Crystal	System	Theory	Remark	Result
clean Ru(0001) surface	reaction HfCp(NMe2)3 → C11H22HfN3* + H* (by C-H scission; HfCp(NMe2)3 = (cyclopentadienyl)tris(dimethylamido)hafnium) at a full inhibitor layer of butyl(dimethylamino)dimethylsilane (bound by SiMe2(nBu)(NMe2) → SiC8H20N* + ½ H2; 1.9 per nm²), 1.57 nm² cell, gas at 10 Pa	transition-state theory on optB88-vdW//r²SCAN+rVV10	not checked against measurements; the inhibitors move aside, over an unknown barrier; with estimated vibrations	Arrhenius activation energy of the reaction from the adsorbed state (250 °C) 1.15 eV; log10 of the rate constant of the reaction from the adsorbed state in s⁻¹ (250 °C) -2.7; log10 of the reaction probability per collision (250 °C) -13.0
amorphous Al2O3 with 7.2 OH per nm²	MoCl5 adsorbed on a full inhibitor layer of octylphosphonic acid (bound by OctPO3H2 → OctPO3H2*; 4.5 per nm²), less one molecule per cell,, 1.11 nm² cell, gas at 10 Pa	transition-state theory on rev-vdW-DF2//r²SCAN+rVV10	not checked against measurements; one patch of a glass that a learned potential made; the reference layer relaxed to a lower form; the slab has a lower form; with estimated vibrations	log10 of the equilibrium fractional coverage by the intact molecule, ignoring reactions (400 °C) -6.7
amorphous WO3 surface bearing 4.1 OH groups per square nanometer, a model of the native oxide on W metal	reaction O-H* + MoCl5 → O-MoCl4* + HCl, 1.46 nm² cell	r²SCAN+rVV10	not checked against measurements; one patch of a glass that a learned potential made	reaction energy (from the separated reactants to the separated products, with the surface annealed) -0.74 eV
(0001) facet of wurtzite-type ZnO bearing 5.6 bridging hydroxyl (OH) groups per square nanometer	reaction O-[C3H9Si]* + HfCl4 → O-HfCl3* + [C3H9Si]Cl at a full inhibitor layer of (dimethylamino)trimethylsilane (bound by SiMe3(NMe2) + H* → SiC3H9* + C2H7N; 2.8 per nm²), less one molecule per cell,, 1.44 nm² cell	HSE06-D3(BJ)//r²SCAN+rVV10	not checked against measurements; an unconfirmed saddle; the polar slab has an unscreened field	transition-state energy (relative to the separated reactants) -1.40 eV; activation barrier (from the adsorbed state) 2.50 eV